According to transition-state theory on r2SCAN+rVV10, the reaction O-H* + ZrCl4 → O-ZrCl3* + HCl at a full inhibitor layer of butanethiol (bound by BuSH + OH* → C4H9S* + H2O; 3.3 per nm²), less one molecule per cell, on a-HfO$_{2}$ (6.7 OH/nm²) (1.19 nm² cell, gas at 10 Pa) (remark: not checked against measurements; an unconfirmed saddle; one patch of a glass that a learned potential made; with estimated vibrations) has a Arrhenius activation energy of the reaction from the adsorbed state (250 °C) of 0.97 eV, a log10 of the prefactor of the reaction from the adsorbed state in s⁻¹ (250 °C) of 13.1, a log10 of the rate constant of the reaction from the adsorbed state in s⁻¹ (250 °C) of 3.7, a log10 of the reverse rate constant in s⁻¹ (250 °C) of 12.6 and a log10 of the reaction probability per collision (250 °C) of -0.1.